Calculated properties

compound & space group & system & method & result \\
\hline
C3H6ON2 & I41/a, tetragonal & - & CCSD(T) on pairs of molecules (with Hartree-Fock, MP2 and D4 for the rest) & CCSD(T) lattice energy 103.7 kJ/mol \\
Fe13Ga3 & Amm2, orthorhombic & (100) surface & r2SCAN & surface energy γ 1.93 J/m2 \\